Q: What does PBEsol give for orthorhombic NbW (Cmmm, orthorhombic) (remark: doubtful: it includes the strain energy of another functional's geometry)?
A: The formation enthalpy is 0.0 eV atom⁻¹.

Task: estimate the MACE-MPA-0 (machine-learned potential) result for In2GaN3 (Cm).
Answer: formation enthalpy -0.1 eV atom⁻¹

Q: What does PBEsol give for WNbC (R3m)?
A: The formation enthalpy is -0.3 eV atom⁻¹.

Task: estimate the PBEsol result for Mo4FeS8 (F-43m).
Answer: formation enthalpy -0.7 eV atom⁻¹

Q: What does LDA give for trigonal ordered Sn0.25Si0.25Ge0.5 (P3m1, trigonal) (P3m1-type order, 33% pairs of dissimilar atoms) (remark: doubtful: it includes the strain energy of another functional's geometry)?
A: The formation enthalpy is 0.1 eV atom⁻¹.

Task: estimate the r2SCAN result for tetragonal Co2ZrSi2 (I4/mmm, tetragonal) (remark: doubtful: it includes the strain energy of another functional's geometry).
Answer: formation enthalpy -0.8 eV atom⁻¹

Task: estimate the LDA result for Ruddlesden–Popper Ba3Sn2O7 (remark: doubtful: it includes the strain energy of another functional's geometry).
Answer: formation enthalpy -2.7 eV atom⁻¹

Task: estimate the PET-OMat-S (machine-learned potential) result for rhombohedral ordered Ga0.5In0.5As0.5Sb0.5 (R3m, rhombohedral).
Answer: formation enthalpy -0.2 eV atom⁻¹

Q: What does PBEsol give for rhombohedral Cd7S2Se5 (R-3m, rhombohedral)?
A: The formation enthalpy is -0.5 eV atom⁻¹.

Q: What does MACE-MPA-0 (machine-learned potential) give for Ca2GeO4 (P21/c)?
A: The formation enthalpy is -2.7 eV atom⁻¹.

Q: What does PBE give for orthorhombic Sm2Co5B2C2 (Pbam, orthorhombic)?
A: The formation enthalpy is 0.0 eV atom⁻¹.

Q: What does r2SCAN give for orthorhombic KLaZr2O6 (Imm2, orthorhombic) (remark: doubtful: it includes the strain energy of another functional's geometry)?
A: The formation enthalpy is -3.5 eV atom⁻¹.